Compound	Space group	Theory	Remark	BaPd2Cd–BaRh2Cd mixing energy (Pmmn endmembers as reference) [meV/atom]
BaPdRhCd	Pmn2_1, orthorhombic	DFT-r2SCAN	doubtful: the cell and its end members may not have kept one structure	36.86